{"compound": "rhombohedral strontium hafnium sulfide (SrHfS3)", "space_group": "No. 148", "method": "Meep, on r²SCAN with the gap of HSE06", "polarization extinction ratio (PER) of the wire grid at 193 nm [dB]": 40.1, "transmission of the wire grid at 193 nm [%]": 26}